Calculated properties

formula; symmetry; theory; result
rhombohedral MgZr₂N; R3m; DFT (r2SCAN); "ε_2 at 3 eV excluding the intraband (Drude) term 9.6; ε_2 at 5 eV excluding the intraband (Drude) term 8.8"
tetragonal MgRuAl; I4mm; DFT (r2SCAN); "ε_2 at 3 eV excluding the intraband (Drude) term 11; ε_2 at 5 eV excluding the intraband (Drude) term 12"
Y2ScZrO; P4/mmm; DFT (r2SCAN); "ε_2 at 3 eV excluding the intraband (Drude) term 9.8; ε_2 at 5 eV excluding the intraband (Drude) term 4.5"
tetragonal UPd₂Ge₂; I4/mmm; DFT (r2SCAN); "ε_2 at 0.5 eV excluding the intraband (Drude) term 71; ε_2 at 0.75 eV excluding the intraband (Drude) term 46; ε_2 at 1 eV excluding the intraband (Drude) term 30; ε_2 at 1.25 eV excluding the intraband (Drude) term 19; ε_2 at 1.5 eV excluding the intraband (Drude) term 16; ε_2 at 2 eV excluding the intraband (Drude) term 14"
tetragonal Mg₈CuZn₄; I4/m; DFT (r2SCAN); "ε_2 at 0.5 eV excluding the intraband (Drude) term 204; ε_2 at 0.75 eV excluding the intraband (Drude) term 106; ε_2 at 1 eV excluding the intraband (Drude) term 68; ε_2 at 1.25 eV excluding the intraband (Drude) term 45; ε_2 at 1.5 eV excluding the intraband (Drude) term 24; ε_2 at 2 eV excluding the intraband (Drude) term 11"
orthorhombic CaZn₇Al₅; Imm2; DFT (r2SCAN); "ε_2 at 0.5 eV excluding the intraband (Drude) term 136; ε_2 at 0.75 eV excluding the intraband (Drude) term 98; ε_2 at 1 eV excluding the intraband (Drude) term 74; ε_2 at 1.25 eV excluding the intraband (Drude) term 58; ε_2 at 1.5 eV excluding the intraband (Drude) term 50; ε_2 at 2 eV excluding the intraband (Drude) term 35"
tetragonal Dy₅Ni₂Sb; I4/mcm; DFT (r2SCAN); "ε_2 at 3 eV excluding the intraband (Drude) term 11; ε_2 at 5 eV excluding the intraband (Drude) term 7.1"
rhombohedral Sc₃Rh₄Cu; R3̄m; DFT (r2SCAN); "ε_2 at 0.5 eV excluding the intraband (Drude) term 48; ε_2 at 0.75 eV excluding the intraband (Drude) term 41; ε_2 at 1 eV excluding the intraband (Drude) term 40; ε_2 at 1.25 eV excluding the intraband (Drude) term 39; ε_2 at 1.5 eV excluding the intraband (Drude) term 27; ε_2 at 2 eV excluding the intraband (Drude) term 15"
SrLa5As6; C2/m; r²SCAN+rVV10; "ε_2 at 3 eV excluding the intraband (Drude) term 5.5; ε_2 at 5 eV excluding the intraband (Drude) term 7.9"
orthorhombic Pt₃CuAl; Cmcm; DFT (r2SCAN); "ε_2 at 3 eV excluding the intraband (Drude) term 12; ε_2 at 5 eV excluding the intraband (Drude) term 6.0"
Ba4Cu3Ga; Pmm2; DFT (r2SCAN); "ε_2 at 0.5 eV excluding the intraband (Drude) term 44; ε_2 at 0.75 eV excluding the intraband (Drude) term 29; ε_2 at 1 eV excluding the intraband (Drude) term 20; ε_2 at 1.25 eV excluding the intraband (Drude) term 19; ε_2 at 1.5 eV excluding the intraband (Drude) term 18; ε_2 at 2 eV excluding the intraband (Drude) term 14"
rhombohedral YRh₄O₈; R3̄m; DFT (r2SCAN); "ε_2 at 0.5 eV excluding the intraband (Drude) term 7.6; ε_2 at 0.75 eV excluding the intraband (Drude) term 2.8; ε_2 at 1 eV excluding the intraband (Drude) term 1.4; ε_2 at 1.25 eV excluding the intraband (Drude) term 1.2; ε_2 at 1.5 eV excluding the intraband (Drude) term 0.80; ε_2 at 2 eV excluding the intraband (Drude) term 0.39"
monoclinic Sr₂PtCu; P2₁/m; DFT (r2SCAN); "ε_2 at 0.5 eV excluding the intraband (Drude) term 28; ε_2 at 0.75 eV excluding the intraband (Drude) term 16; ε_2 at 1 eV excluding the intraband (Drude) term 16; ε_2 at 1.25 eV excluding the intraband (Drude) term 15; ε_2 at 1.5 eV excluding the intraband (Drude) term 14; ε_2 at 2 eV excluding the intraband (Drude) term 13"
rhombohedral YCuGa₂; R3̄m; DFT (r2SCAN); "ε_2 at 0.5 eV excluding the intraband (Drude) term 21; ε_2 at 0.75 eV excluding the intraband (Drude) term 25; ε_2 at 1 eV excluding the intraband (Drude) term 22; ε_2 at 1.25 eV excluding the intraband (Drude) term 17; ε_2 at 1.5 eV excluding the intraband (Drude) term 14; ε_2 at 2 eV excluding the intraband (Drude) term 10"
NbNi9Ge2; P4/mmm; DFT (r2SCAN); "ε_2 at 3 eV excluding the intraband (Drude) term 17; ε_2 at 5 eV excluding the intraband (Drude) term 8.8"
orthorhombic HfCo₅B₂; Immm; DFT (r2SCAN); "ε_2 at 3 eV excluding the intraband (Drude) term 16; ε_2 at 5 eV excluding the intraband (Drude) term 8.1"
tetragonal Y₄AsS₃; I4/mmm; DFT (r2SCAN); "ε_2 at 3 eV excluding the intraband (Drude) term 2.3; ε_2 at 5 eV excluding the intraband (Drude) term 5.1"
NbPt8; I4/mmm; DFT (r2SCAN); "ε_2 at 3 eV excluding the intraband (Drude) term 20; ε_2 at 5 eV excluding the intraband (Drude) term 6.7"
tetragonal LaMg₈Ag₄; I4/mmm; DFT (r2SCAN); "ε_2 at 0.5 eV excluding the intraband (Drude) term 143; ε_2 at 0.75 eV excluding the intraband (Drude) term 66; ε_2 at 1 eV excluding the intraband (Drude) term 36; ε_2 at 1.25 eV excluding the intraband (Drude) term 23; ε_2 at 1.5 eV excluding the intraband (Drude) term 16; ε_2 at 2 eV excluding the intraband (Drude) term 15"
rhombohedral Ti₂Cr₃Fe; R3̄m; DFT (r2SCAN); "ε_2 at 0.5 eV excluding the intraband (Drude) term 43; ε_2 at 0.75 eV excluding the intraband (Drude) term 43; ε_2 at 1 eV excluding the intraband (Drude) term 44; ε_2 at 1.25 eV excluding the intraband (Drude) term 40; ε_2 at 1.5 eV excluding the intraband (Drude) term 43; ε_2 at 2 eV excluding the intraband (Drude) term 36"
LuIrSn; P-62m; DFT (r2SCAN); "ε_2 at 3 eV excluding the intraband (Drude) term 17; ε_2 at 5 eV excluding the intraband (Drude) term 11"
cubic VFeIrGa; F4̄3m; DFT (r2SCAN); "ε_2 at 3 eV excluding the intraband (Drude) term 19; ε_2 at 5 eV excluding the intraband (Drude) term 12"
orthorhombic TiPd₃Cu; Cmcm; DFT (r2SCAN); "ε_2 at 3 eV excluding the intraband (Drude) term 24; ε_2 at 5 eV excluding the intraband (Drude) term 6.5"
monoclinic Ag₆ZnGa₂; C2/m; DFT (r2SCAN); "ε_2 at 3 eV excluding the intraband (Drude) term 7.6; ε_2 at 5 eV excluding the intraband (Drude) term 3.6"